We ran HSE06 hybrid DFT on NbWMo (I4mm) (remark: doubtful: it includes the strain energy of another functional's geometry) and found that its enthalpy of formation is -0.11 eV per atom.
When a neutral Rb-on-K antisite in RbK2IrH6 (Fm-3m) (30-atom cell, from the pure elements) is calculated with DFT (PBEsol), the formation energy E_f is 0.03 eV.
In experiments on YB2C2 (phase not stated), the band gap is 0 eV (a metal, no gap). We ran HSE06 hybrid DFT on YB2C2 (I4/mcm) and found that its calculated band gap is 0.00 eV.
We ran r2SCAN meta-GGA on the (010) surface of GaAlS2Se (Cm) (11.2 Å film) and found that its surface energy σ is 0.41 J m⁻².